## palladium cobalt nickel germanide Pd2CoNiGe2 in No. 115
LDA results
remark: doubtful: it includes the strain energy of another functional's geometry
mixing energy relative to PdNiGe and PdCoGe in the P4/nmm structure: -17.52 meV/atom